[ωB97M-V//r2SCAN+rVV10] bixbyite-structure In2O3(111) surface hydroxylated with 3.4 bridge-bonded OH per nm², reaction O-InMe2* + O3 → O-InMe(OOOMe)* (oxidant's insertion; following O-H* + InMe3 → O-InMe2* + CH4; the grafted In is bonded to one O and one OH of the surface), lateral cell area of 1.78 nm² (remark: not checked against measurements): ΔE_rxn from the separated reactants to the product = -3.28 eV
[rev-vdW-DF2] the reaction CH3C(O)2CHC(CH3)O* → acac* + O* on Rh(100), acac: acetylacetonate (remark: not checked against measurements): reaction energy at infinite separation of the adsorbed species = -0.57 eV